Calculated properties

r²SCAN run on Hf2FeNiIr2Al2 in P-4m2 finished: density of states at the Fermi level with spin-orbit coupling = 0.35 per eV per atom, cohesive energy with SOC = 5.93 eV/atom
r²SCAN run on Ba5Ga3Al2Sn in P-6m2 finished: density of states at the Fermi level with spin-orbit coupling = 0.41 per eV per atom
r²SCAN run on BaPtN in P42/mmc finished: density of states at the Fermi level with spin-orbit coupling = 0.29 per eV per atom
r²SCAN run on Hf2Pt in I4/mmm finished: density of states at the Fermi level with spin-orbit coupling = 0.48 per eV per atom, cohesive energy with SOC = 6.52 eV/atom
r²SCAN run on Ta2Ni3Al in P63/mmc finished: density of states at the Fermi level with spin-orbit coupling = 0.94 per eV per atom, cohesive energy with SOC = 5.77 eV/atom
r²SCAN run on AgAuSn in R-3m finished: density of states at the Fermi level with spin-orbit coupling = 0.28 per eV per atom
r²SCAN+rVV10 run on KTh2Se6 in Immm finished: density of states at the Fermi level with spin-orbit coupling = 0.08 per eV per atom
r²SCAN run on Sc5IrPt4 in P4/mmm finished: density of states at the Fermi level with spin-orbit coupling = 0.48 per eV per atom, cohesive energy with SOC = 5.94 eV/atom
r²SCAN run on BaAu2SnGe in P4/nmm finished: density of states at the Fermi level with spin-orbit coupling = 0.44 per eV per atom
r²SCAN run on Li4Pu3ZrSe8 in R-3m finished: density of states at the Fermi level with spin-orbit coupling = 0.64 per eV per atom
r²SCAN run on Y4W2Si3C3 in C2/c finished: density of states at the Fermi level with spin-orbit coupling = 0.35 per eV per atom, cohesive energy with SOC = 6.23 eV/atom
r²SCAN run on Ta3WMo2 in P4/mmm finished: density of states at the Fermi level with spin-orbit coupling = 0.66 per eV per atom
r²SCAN run on SrPt2In2 in P21/m finished: density of states at the Fermi level with spin-orbit coupling = 0.46 per eV per atom
r²SCAN run on Zr2Ir9Zn in P4/mmm finished: density of states at the Fermi level with spin-orbit coupling = 0.86 per eV per atom, cohesive energy with SOC = 6.36 eV/atom
r²SCAN run on V6PtAu in Pm-3 finished: density of states at the Fermi level with spin-orbit coupling = 0.86 per eV per atom
r²SCAN run on Zr2Pt9Cu in P4/mmm finished: density of states at the Fermi level with spin-orbit coupling = 0.70 per eV per atom, cohesive energy with SOC = 5.88 eV/atom
r²SCAN run on Hf2TaNi9 in P4/mmm finished: density of states at the Fermi level with spin-orbit coupling = 0.75 per eV per atom, cohesive energy with SOC = 5.43 eV/atom
r²SCAN run on La2Cu4AuGa3 in P-4m2 finished: density of states at the Fermi level with spin-orbit coupling = 0.57 per eV per atom
r²SCAN+rVV10 run on Mg6BiSb in Amm2 finished: density of states at the Fermi level with spin-orbit coupling = 0.48 per eV per atom
r²SCAN run on YRu2Sb2 in I4/mmm finished: density of states at the Fermi level with spin-orbit coupling = 0.44 per eV per atom
r²SCAN run on K2Ga2Sn in I4/mmm finished: density of states at the Fermi level with spin-orbit coupling = 0.20 per eV per atom
r²SCAN run on Sc5Ir4Al in P4/mmm finished: density of states at the Fermi level with spin-orbit coupling = 0.33 per eV per atom, cohesive energy with SOC = 5.90 eV/atom
r²SCAN run on Pd7InSb2As2 in I4/mmm finished: density of states at the Fermi level with spin-orbit coupling = 0.34 per eV per atom
r²SCAN run on KAu3Sn3 in Pmmn finished: density of states at the Fermi level with spin-orbit coupling = 0.36 per eV per atom
r²SCAN run on TaWZn4 in F-43m finished: density of states at the Fermi level with spin-orbit coupling = 0.33 per eV per atom, cohesive energy with SOC = 3.56 eV/atom
r²SCAN run on PrRe2 in P63/mmc finished: density of states at the Fermi level with spin-orbit coupling = 0.82 per eV per atom
r²SCAN run on K2AcRu2O7 in I4/mmm finished: density of states at the Fermi level with spin-orbit coupling = 0.11 per eV per atom
r²SCAN run on Ta2Nb10Sn3As in Pmmm finished: density of states at the Fermi level with spin-orbit coupling = 1.15 per eV per atom
r²SCAN run on AgAlSn in P21/m finished: density of states at the Fermi level with spin-orbit coupling = 0.34 per eV per atom
r²SCAN run on CaNiSn in C2/m finished: density of states at the Fermi level with spin-orbit coupling = 0.55 per eV per atom
r²SCAN run on TaNiIrZn in F-43m finished: density of states at the Fermi level with spin-orbit coupling = 0.09 per eV per atom, cohesive energy with SOC = 5.41 eV/atom
r²SCAN run on TiAuSn in P63mc finished: density of states at the Fermi level with spin-orbit coupling = 0.32 per eV per atom